Relaxed structures from a DFT study of interstitial H near the interface of pseudomorphic Si on Si0.75Ge0.25(001)

They can include metastable forms and reference structures, such as a clean host or a free molecule. Learned potentials proposed many of the starting structures, and made any amorphous part.

A periodic cell (Ge30HSi210, charge +1), relaxed in r2SCAN:
241
Lattice="12.287 0 0 0 12.287 0 0 0 32.6992" pbc="T T T"
Si 7.998 0.6 0.69
Si 11.681 1.867 0.695
Si 3.076 3.057 0.714
Si 6.752 4.322 0.693
Ge 10.449 5.522 0.716
Si 1.856 6.743 0.711
Si 5.53 7.995 0.709
Ge 9.216 9.215 0.716
Ge 0.645 10.401 0.693
Si 4.319 11.668 0.717
Si 6.172 6.161 2.048
Ge 0.024 0.021 2.078
Si 3.704 1.222 2.071
Ge 7.388 2.461 2.074
Si 11.08 3.663 2.096
Si 2.439 4.891 2.053
Si 9.85 7.372 2.11
Si 1.252 8.555 2.099
Si 4.913 9.824 2.079
Si 8.562 11.075 2.079
Si 1.892 0.608 3.446
Si 5.531 1.808 3.442
Si 0.618 4.309 3.44
Ge 4.299 5.542 3.419
Si 7.995 6.767 3.418
Si 3.079 9.213 3.446
Si 6.744 10.442 3.442
Si 9.258 3.052 3.457
Si 11.698 7.961 3.455
Ge 10.414 11.669 3.475
Ge 1.234 2.45 4.835
Ge 4.925 3.653 4.845
Ge 8.622 4.917 4.822
Si 0.014 6.128 4.826
Si 3.656 7.38 4.811
Si 7.374 8.59 4.762
Si 11.084 9.793 4.796
Si 2.499 11.068 4.793
Si 6.156 12.283 4.809
Si 9.823 1.248 4.861
Si 7.974 0.637 6.18
Si 11.657 1.833 6.225
Si 3.07 3.068 6.24
Si 6.781 4.284 6.22
Si 10.488 5.509 6.21
Si 1.85 6.737 6.183
Ge 5.542 7.949 6.164
Ge 9.232 9.159 6.162
Ge 0.635 10.451 6.177
Si 4.312 11.713 6.158
Si 1.229 8.568 7.53
Ge 4.939 9.867 7.547
Si 0.007 0.013 7.584
Si 3.699 1.225 7.564
Si 7.385 2.453 7.565
Si 11.076 3.676 7.58
Si 2.462 4.912 7.57
Si 6.151 6.101 7.572
Si 9.824 7.31 7.568
Ge 8.628 11.069 7.564
Si 1.858 0.614 8.917
Si 5.54 1.855 8.911
Si 9.231 3.043 8.924
Si 0.631 4.298 8.939
Si 4.314 5.484 8.921
Si 7.989 6.704 8.913
Ge 11.674 7.981 8.941
Ge 3.044 9.222 8.932
Si 6.782 10.443 8.939
Si 10.483 11.672 8.962
Ge 6.185 0.017 10.305
Si 9.835 1.214 10.295
Si 1.261 2.45 10.268
Si 4.926 3.664 10.296
Si 8.598 4.877 10.264
Si 0.036 6.126 10.316
Ge 3.703 7.327 10.324
Ge 7.394 8.577 10.307
Si 11.063 9.843 10.341
Si 2.408 11.074 10.302
Si 3.081 3.034 11.641
Si 6.788 4.257 11.637
Si 8.039 0.62 11.704
Ge 11.706 1.805 11.666
Ge 10.429 5.553 11.659
Si 1.843 6.738 11.705
Si 5.55 7.94 11.705
Si 9.232 9.238 11.701
Si 0.621 10.432 11.69
Ge 4.271 11.67 11.676
Si 7.414 2.461 13.036
Si 2.433 4.855 13
Si 6.228 6.101 13.009
Si 1.246 8.595 13.042
Si 3.653 1.233 13.057
Ge 11.067 3.687 13.088
Si 9.796 7.4 13.053
Ge 4.947 9.796 13.097
Si 8.623 11.066 13.066
Si 0.016 12.242 13.077
Si 4.416 5.21 14.204
Si 1.841 0.601 14.421
Ge 5.551 1.803 14.415
Si 9.192 3.093 14.445
Si 0.655 4.293 14.438
Si 7.997 6.753 14.444
Ge 11.659 8.027 14.421
Si 3.028 9.277 14.44
Si 10.457 11.664 14.427
Si 6.809 10.45 14.456
H 3.98 6.483 15.06
Ge 9.818 1.229 15.812
Ge 1.238 2.445 15.823
Si 4.952 3.638 15.849
Si 8.61 4.925 15.808
Ge 0.016 6.138 15.818
Si 7.396 8.604 15.796
Si 11.05 9.867 15.828
Si 2.444 11.095 15.821
Si 6.158 12.247 15.831
Si 3.595 7.676 16.046
Si 7.964 0.604 17.2
Si 11.666 1.848 17.212
Si 3.097 3.082 17.196
Si 6.781 4.319 17.175
Si 10.431 5.518 17.192
Si 5.59 8.034 17.221
Si 9.221 9.218 17.176
Si 0.607 10.467 17.177
Si 4.3 11.679 17.172
Si 1.819 6.771 17.264
Si 0.001 0.008 18.549
Si 3.702 1.235 18.54
Si 7.374 2.466 18.535
Si 11.057 3.69 18.549
Si 6.147 6.147 18.541
Si 9.835 7.377 18.531
Si 8.6 11.055 18.541
Si 2.481 4.914 18.561
Si 1.214 8.644 18.568
Si 4.92 9.866 18.563
Si 1.852 0.623 19.889
Si 5.539 1.852 19.895
Si 9.215 3.074 19.895
Si 0.618 4.306 19.893
Si 4.314 5.539 19.907
Si 7.994 6.766 19.889
Si 11.662 7.996 19.902
Si 3.076 9.23 19.904
Si 6.769 10.458 19.909
Si 10.444 11.674 19.893
Si 9.832 1.231 21.244
Si 1.236 2.463 21.243
Si 8.604 4.92 21.241
Si 0.007 6.151 21.243
Si 3.691 7.383 21.25
Si 7.375 8.604 21.247
Si 6.153 0.014 21.253
Si 4.925 3.691 21.25
Si 11.055 9.838 21.252
Si 2.465 11.074 21.25
Si 7.995 0.62 22.602
Si 11.678 1.847 22.591
Si 3.077 3.079 22.595
Si 6.767 4.306 22.598
Si 10.45 5.533 22.591
Si 1.848 6.765 22.596
Si 5.535 7.992 22.599
Si 9.216 9.219 22.601
Si 0.618 10.451 22.595
Si 4.309 11.683 22.599
Si 0.004 0.006 23.945
Si 3.692 1.237 23.947
Si 7.381 2.462 23.949
Si 11.064 3.69 23.943
Si 2.463 4.92 23.945
Si 6.15 6.147 23.947
Si 9.836 7.374 23.945
Si 1.234 8.608 23.945
Si 4.922 9.837 23.946
Si 8.605 11.063 23.951
Si 1.848 0.62 25.295
Si 5.536 1.847 25.296
Si 9.224 3.074 25.297
Si 0.62 4.305 25.294
Si 4.306 5.532 25.294
Si 7.995 6.758 25.296
Si 11.679 7.989 25.295
Si 3.078 9.221 25.293
Si 6.763 10.447 25.299
Si 10.451 11.676 25.298
Si 6.148 0.003 26.646
Si 9.837 1.232 26.65
Si 1.235 2.463 26.646
Si 4.921 3.688 26.644
Si 8.607 4.914 26.647
Si 0.006 6.146 26.646
Si 3.692 7.376 26.641
Si 7.381 8.601 26.645
Si 11.066 9.832 26.646
Si 2.465 11.064 26.643
Si 7.991 0.615 27.996
Si 11.682 1.847 27.999
Si 3.081 3.074 27.995
Si 6.763 4.298 27.996
Si 10.449 5.526 27.995
Si 1.852 6.761 27.992
Si 5.537 7.984 27.989
Si 9.223 9.217 27.996
Si 0.624 10.446 27.993
Si 4.305 11.675 27.997
Si 0.013 0.001 29.343
Si 3.694 1.232 29.348
Si 7.375 2.454 29.348
Si 2.467 4.919 29.343
Si 6.144 6.141 29.342
Si 9.833 7.369 29.341
Si 1.241 8.604 29.343
Si 4.926 9.826 29.337
Si 8.608 11.061 29.346
Si 11.066 3.688 29.353
Si 1.854 0.613 30.698
Si 5.534 1.842 30.706
Si 9.218 3.066 30.697
Si 0.63 4.303 30.695
Si 4.305 5.529 30.701
Si 7.985 6.757 30.687
Si 11.68 7.98 30.682
Si 3.091 9.209 30.692
Si 6.762 10.443 30.692
Si 10.457 11.678 30.69
Si 1.24 2.458 32.048
Si 8.583 4.909 32.031
Si 0.028 6.152 32.039
Si 7.352 8.592 32.035
Si 11.065 9.823 32.014
Si 2.505 11.059 32.033
Si 9.842 1.227 32.052
Si 4.911 3.686 32.057
Si 3.693 7.37 32.059
Si 6.152 12.281 32.051

A periodic cell (Ge30HSi210, charge +1), relaxed in r2SCAN:
241
Lattice="12.287 0 0 0 12.287 0 0 0 32.6992" pbc="T T T"
Si 7.98 0.61 0.689
Si 11.662 1.877 0.694
Si 3.057 3.066 0.712
Si 6.734 4.332 0.691
Ge 10.431 5.532 0.715
Si 1.838 6.753 0.709
Si 5.512 8.005 0.707
Ge 9.197 9.226 0.714
Ge 0.626 10.411 0.691
Si 4.301 11.678 0.716
Si 6.153 6.171 2.046
Ge 0.003 0.031 2.077
Si 3.683 1.232 2.071
Ge 7.367 2.471 2.073
Si 11.059 3.673 2.094
Si 2.418 4.901 2.05
Si 9.83 7.383 2.108
Si 1.232 8.565 2.098
Si 4.893 9.834 2.078
Si 8.543 11.085 2.078
Si 1.87 0.62 3.446
Si 5.51 1.819 3.441
Si 0.596 4.32 3.437
Ge 4.277 5.552 3.416
Si 7.975 6.779 3.417
Si 3.058 9.225 3.445
Si 6.723 10.454 3.441
Si 9.237 3.063 3.455
Si 11.676 7.975 3.453
Ge 10.393 11.681 3.476
Si 6.133 0.007 4.809
Ge 1.208 2.462 4.834
Ge 4.902 3.665 4.843
Ge 8.599 4.928 4.821
Si 12.276 6.141 4.821
Si 3.633 7.389 4.808
Si 7.353 8.601 4.76
Si 11.064 9.806 4.798
Si 2.476 11.079 4.793
Si 9.8 1.26 4.861
Si 7.95 0.65 6.18
Si 11.631 1.847 6.227
Si 3.044 3.083 6.237
Si 6.756 4.298 6.218
Si 10.465 5.522 6.208
Si 1.821 6.753 6.177
Ge 5.519 7.957 6.158
Ge 9.21 9.17 6.162
Ge 0.614 10.467 6.182
Si 4.288 11.725 6.157
Si 1.207 8.581 7.533
Ge 4.909 9.873 7.54
Si 12.275 0.033 7.59
Si 3.67 1.239 7.561
Si 7.356 2.466 7.563
Si 11.049 3.691 7.582
Si 2.427 4.929 7.561
Si 6.126 6.113 7.572
Si 9.802 7.321 7.568
Ge 8.607 11.083 7.562
Si 1.837 0.638 8.93
Si 5.509 1.875 8.905
Si 9.197 3.063 8.925
Si 0.602 4.311 8.94
Si 4.271 5.514 8.907
Si 7.967 6.717 8.915
Ge 11.65 7.993 8.943
Ge 3.022 9.231 8.938
Si 6.758 10.438 8.924
Si 10.463 11.684 8.962
Ge 6.13 0.009 10.276
Si 9.816 1.236 10.287
Si 1.245 2.48 10.286
Si 4.858 3.687 10.274
Si 8.561 4.889 10.277
Si 0.016 6.138 10.316
Ge 3.68 7.342 10.339
Ge 7.372 8.585 10.31
Si 11.045 9.856 10.342
Si 2.384 11.088 10.301
Si 6.691 4.345 11.613
Si 8.014 0.573 11.655
Ge 11.688 1.803 11.669
Si 3.05 3.088 11.681
Ge 10.401 5.578 11.66
Si 1.816 6.743 11.717
Si 5.54 7.949 11.716
Si 9.214 9.248 11.7
Si 0.602 10.437 11.692
Ge 4.24 11.678 11.685
Si 7.076 2.37 12.811
Si 1.246 8.609 13.043
Si 3.593 1.241 13.052
Ge 11.133 3.726 13.068
Si 2.484 4.926 13.063
Si 6.146 6.128 13.084
Si 9.791 7.419 13.063
Ge 4.912 9.801 13.099
Si 8.593 11.064 13.081
Si 12.286 12.243 13.079
H 8.247 2.896 13.752
Si 1.818 0.576 14.436
Si 4.303 5.544 14.441
Si 7.984 6.778 14.432
Ge 11.663 8.029 14.425
Si 10.444 11.659 14.421
Ge 5.444 1.825 14.46
Si 0.693 4.32 14.45
Si 3.04 9.196 14.463
Si 6.778 10.449 14.46
Si 9.49 3.212 14.692
Ge 1.25 2.446 15.827
Si 4.916 3.734 15.825
Ge 0.028 6.147 15.839
Si 3.691 7.375 15.814
Si 7.377 8.607 15.812
Si 11.045 9.867 15.832
Si 2.451 11.047 15.807
Si 6.139 12.257 15.828
Ge 9.841 1.186 15.872
Si 8.6 5.01 15.882
Si 7.938 0.611 17.213
Si 11.697 1.851 17.245
Si 3.111 3.088 17.203
Si 6.756 4.314 17.188
Si 10.454 5.554 17.233
Si 1.886 6.775 17.21
Si 5.532 7.999 17.164
Si 9.212 9.224 17.176
Si 0.613 10.46 17.176
Si 4.288 11.668 17.172
Si 3.699 1.229 18.535
Si 7.366 2.472 18.546
Si 6.141 6.163 18.534
Si 1.235 8.62 18.537
Si 4.913 9.833 18.529
Si 8.591 11.056 18.543
Si 11.055 3.697 18.566
Si 2.469 4.923 18.551
Si 9.835 7.404 18.557
Si 0.013 12.282 18.562
Si 1.857 0.624 19.897
Si 5.529 1.849 19.898
Si 9.209 3.077 19.902
Si 0.622 4.313 19.9
Si 4.308 5.541 19.898
Si 7.985 6.771 19.89
Si 11.684 8.005 19.897
Si 3.074 9.229 19.89
Si 6.75 10.447 19.892
Si 10.439 11.677 19.892
Si 6.146 0.005 21.245
Si 9.827 1.232 21.246
Si 1.232 2.466 21.245
Si 4.916 3.695 21.246
Si 8.597 4.927 21.243
Si 0.003 6.157 21.245
Si 3.686 7.385 21.243
Si 7.367 8.608 21.246
Si 11.059 9.841 21.248
Si 2.466 11.068 21.248
Si 7.986 0.618 22.596
Si 11.672 1.851 22.592
Si 3.072 3.083 22.596
Si 6.758 4.308 22.596
Si 10.443 5.539 22.591
Si 1.844 6.77 22.595
Si 5.526 7.995 22.596
Si 9.213 9.222 22.594
Si 0.616 10.457 22.594
Si 4.304 11.683 22.598
Si 12.285 0.011 23.946
Si 3.685 1.239 23.945
Si 7.371 2.463 23.944
Si 11.056 3.694 23.942
Si 2.455 4.925 23.945
Si 6.14 6.151 23.945
Si 9.827 7.379 23.944
Si 1.226 8.612 23.944
Si 4.914 9.838 23.946
Si 8.6 11.064 23.948
Si 1.841 0.626 25.294
Si 5.527 1.851 25.293
Si 9.213 3.077 25.293
Si 0.611 4.311 25.293
Si 4.297 5.537 25.294
Si 7.985 6.763 25.293
Si 11.669 7.995 25.293
Si 3.069 9.226 25.293
Si 6.756 10.45 25.296
Si 10.442 11.681 25.296
Si 6.138 0.007 26.644
Si 9.826 1.237 26.647
Si 1.225 2.469 26.645
Si 4.911 3.693 26.642
Si 8.595 4.918 26.644
Si 12.281 6.152 26.645
Si 3.681 7.381 26.64
Si 7.37 8.606 26.643
Si 11.055 9.837 26.645
Si 2.454 11.069 26.643
Si 7.979 0.621 27.994
Si 11.67 1.854 27.996
Si 3.069 3.081 27.993
Si 6.75 4.304 27.994
Si 10.436 5.533 27.993
Si 1.839 6.768 27.991
Si 5.525 7.991 27.988
Si 9.211 9.224 27.994
Si 0.612 10.453 27.992
Si 4.294 11.682 27.995
Si -0.001 0.008 29.342
Si 3.68 1.239 29.347
Si 7.361 2.461 29.347
Si 2.453 4.926 29.341
Si 6.13 6.147 29.341
Si 9.818 7.375 29.339
Si 1.226 8.611 29.342
Si 4.911 9.833 29.335
Si 8.594 11.068 29.345
Si 11.052 3.694 29.351
Si 1.839 0.622 30.696
Si 5.519 1.851 30.704
Si 9.203 3.074 30.695
Si 0.615 4.311 30.694
Si 4.289 5.537 30.7
Si 7.969 6.765 30.686
Si 11.665 7.988 30.68
Si 3.075 9.217 30.691
Si 6.747 10.452 30.69
Si 10.441 11.687 30.688
Si 1.223 2.466 32.046
Si 8.566 4.918 32.03
Si 0.011 6.16 32.037
Si 7.335 8.601 32.033
Si 11.047 9.832 32.013
Si 2.488 11.068 32.032
Si 6.135 0.003 32.05
Si 9.825 1.235 32.051
Si 4.894 3.694 32.056
Si 3.676 7.378 32.058

A periodic cell (Ge30HSi210, charge +1), relaxed in r2SCAN:
241
Lattice="12.287 0 0 0 12.287 0 0 0 32.6992" pbc="T T T"
Si 7.988 0.605 0.687
Si 11.671 1.872 0.692
Si 3.066 3.062 0.711
Si 6.742 4.328 0.69
Ge 10.44 5.528 0.714
Si 1.847 6.748 0.709
Si 5.52 8 0.707
Ge 9.206 9.221 0.713
Ge 0.634 10.407 0.691
Si 4.308 11.674 0.714
Si 6.162 6.167 2.045
Ge 0.013 0.028 2.076
Si 3.692 1.229 2.069
Ge 7.377 2.468 2.071
Si 11.07 3.67 2.093
Si 2.429 4.898 2.051
Si 9.841 7.379 2.108
Si 1.241 8.562 2.097
Si 4.901 9.831 2.076
Si 8.551 11.082 2.076
Si 1.879 0.619 3.445
Si 5.519 1.819 3.438
Si 0.608 4.318 3.438
Ge 4.288 5.552 3.417
Si 7.984 6.776 3.416
Si 3.067 9.224 3.445
Si 6.731 10.454 3.438
Si 9.247 3.062 3.452
Si 11.687 7.972 3.454
Ge 10.402 11.679 3.473
Si 6.144 0.009 4.806
Ge 1.22 2.461 4.836
Ge 4.914 3.664 4.842
Ge 8.611 4.927 4.819
Si 0.003 6.138 4.823
Si 3.645 7.391 4.809
Si 7.361 8.601 4.756
Si 11.073 9.805 4.795
Si 2.487 11.081 4.791
Si 9.811 1.26 4.858
Si 7.961 0.656 6.176
Si 11.641 1.848 6.226
Si 3.058 3.083 6.239
Si 6.768 4.298 6.217
Si 10.477 5.521 6.207
Si 1.838 6.751 6.181
Ge 5.53 7.963 6.161
Ge 9.215 9.173 6.156
Ge 0.622 10.471 6.177
Si 4.299 11.73 6.155
Si 1.216 8.586 7.526
Ge 4.928 9.885 7.541
Si 12.284 0.034 7.589
Si 3.688 1.242 7.565
Si 7.371 2.47 7.565
Si 11.058 3.689 7.584
Si 2.449 4.927 7.568
Si 6.137 6.115 7.569
Si 9.806 7.323 7.558
Ge 8.619 11.089 7.554
Si 1.849 0.642 8.925
Si 5.527 1.877 8.912
Si 9.209 3.064 8.934
Si 0.618 4.311 8.936
Si 4.299 5.504 8.918
Si 7.976 6.716 8.911
Ge 11.651 8.004 8.926
Ge 3.031 9.244 8.927
Si 6.773 10.468 8.927
Si 10.469 11.691 8.959
Ge 6.175 0.038 10.301
Si 9.822 1.231 10.296
Si 1.26 2.48 10.287
Si 4.91 3.687 10.299
Si 8.567 4.894 10.283
Si 0.003 6.145 10.29
Ge 3.689 7.35 10.318
Ge 7.394 8.604 10.285
Si 11.051 9.86 10.335
Si 2.398 11.096 10.301
Si 8.025 0.637 11.705
Ge 11.697 1.818 11.664
Si 3.079 3.087 11.668
Si 6.745 4.29 11.663
Ge 10.415 5.564 11.657
Si 1.798 6.775 11.671
Si 5.548 7.989 11.678
Si 9.222 9.251 11.697
Si 0.607 10.451 11.683
Ge 4.261 11.702 11.674
Si 7.405 2.483 13.04
Si 2.402 4.927 12.997
Si 6.198 6.162 13.012
Si 1.237 8.62 13.031
Si 3.632 1.258 13.061
Ge 11.062 3.695 13.086
Si 9.789 7.409 13.051
Ge 4.925 9.821 13.089
Si 8.612 11.076 13.065
Si 0.005 12.254 13.073
Si 4.2 5.838 14.198
Si 1.836 0.585 14.422
Ge 5.556 1.767 14.406
Si 9.191 3.093 14.446
Si 0.645 4.311 14.438
Si 7.987 6.766 14.441
Ge 11.657 8.027 14.414
Si 3.033 9.238 14.44
Si 6.804 10.433 14.45
Si 10.451 11.662 14.424
H 4.546 4.596 15.129
Ge 9.816 1.226 15.811
Ge 1.236 2.441 15.808
Si 8.604 4.925 15.797
Ge 0.008 6.139 15.825
Si 3.666 7.442 15.826
Si 7.391 8.597 15.805
Si 11.047 9.864 15.823
Si 2.445 11.065 15.807
Si 6.159 12.218 15.837
Si 5.027 3.396 16.058
Si 7.967 0.587 17.2
Si 11.667 1.842 17.209
Si 6.827 4.308 17.231
Si 10.422 5.515 17.19
Si 1.868 6.757 17.197
Si 5.548 7.989 17.158
Si 9.221 9.211 17.173
Si 0.611 10.449 17.17
Si 4.293 11.646 17.169
Si 3.057 3.029 17.259
Si 11.054 3.683 18.545
Si 6.138 6.153 18.539
Si 9.831 7.37 18.53
Si 1.235 8.606 18.531
Si 4.914 9.814 18.532
Si 8.6 11.039 18.543
Si 0.001 12.279 18.541
Si 3.695 1.177 18.57
Si 7.391 2.429 18.564
Si 2.474 4.919 18.556
Si 1.836 0.594 19.906
Si 5.535 1.831 19.905
Si 9.229 3.059 19.91
Si 0.615 4.299 19.889
Si 4.311 5.526 19.904
Si 7.99 6.76 19.886
Si 11.678 7.98 19.88
Si 3.074 9.209 19.889
Si 6.755 10.432 19.889
Si 10.445 11.661 19.89
Si 1.232 2.453 21.24
Si 4.92 3.679 21.249
Si 8.6 4.912 21.239
Si 0.003 6.142 21.239
Si 3.687 7.371 21.246
Si 7.371 8.595 21.244
Si 11.062 9.819 21.238
Si 6.15 12.273 21.248
Si 9.837 1.212 21.25
Si 2.46 11.044 21.252
Si 7.992 0.603 22.597
Si 11.678 1.836 22.595
Si 3.072 3.068 22.593
Si 6.763 4.295 22.595
Si 10.446 5.525 22.588
Si 1.844 6.754 22.593
Si 5.53 7.981 22.595
Si 9.218 9.208 22.591
Si 0.613 10.433 22.595
Si 4.303 11.666 22.596
Si 3.687 1.224 23.942
Si 7.376 2.449 23.943
Si 11.059 3.682 23.94
Si 2.458 4.911 23.943
Si 6.144 6.138 23.944
Si 9.831 7.366 23.942
Si 1.229 8.594 23.947
Si 4.918 9.824 23.945
Si 8.606 11.049 23.947
Si 0.004 12.28 23.944
Si 1.845 0.612 25.293
Si 5.531 1.838 25.291
Si 9.217 3.066 25.292
Si 0.614 4.298 25.292
Si 4.301 5.524 25.292
Si 7.989 6.751 25.292
Si 11.672 7.981 25.295
Si 3.073 9.212 25.293
Si 6.76 10.438 25.294
Si 10.447 11.669 25.296
Si 9.832 1.226 26.646
Si 1.23 2.456 26.643
Si 4.915 3.681 26.64
Si 8.6 4.907 26.643
Si -0.001 6.139 26.645
Si 3.687 7.369 26.639
Si 7.376 8.595 26.642
Si 11.061 9.826 26.645
Si 2.46 11.057 26.642
Si 6.143 12.282 26.642
Si 7.984 0.612 27.992
Si 11.675 1.844 27.995
Si 3.074 3.071 27.991
Si 6.755 4.294 27.993
Si 10.441 5.522 27.993
Si 1.845 6.757 27.991
Si 5.53 7.98 27.987
Si 9.216 9.214 27.994
Si 0.618 10.442 27.991
Si 4.3 11.671 27.994
Si 0.006 -0.001 29.341
Si 3.687 1.23 29.345
Si 7.367 2.452 29.345
Si 2.46 4.916 29.34
Si 6.136 6.138 29.34
Si 9.825 7.366 29.338
Si 1.233 8.601 29.341
Si 4.919 9.823 29.335
Si 8.601 11.059 29.344
Si 11.058 3.685 29.35
Si 1.845 0.614 30.695
Si 5.525 1.843 30.702
Si 9.209 3.067 30.694
Si 0.622 4.304 30.692
Si 4.296 5.53 30.699
Si 7.976 6.757 30.685
Si 11.672 7.981 30.679
Si 3.083 9.209 30.69
Si 6.754 10.444 30.689
Si 10.448 11.679 30.687
Si 9.833 1.229 32.05
Si 1.231 2.46 32.045
Si 8.575 4.911 32.029
Si 0.02 6.154 32.036
Si 7.344 8.594 32.033
Si 11.055 9.825 32.012
Si 2.495 11.062 32.031
Si 6.143 12.283 32.048
Si 4.902 3.687 32.054
Si 3.684 7.372 32.057
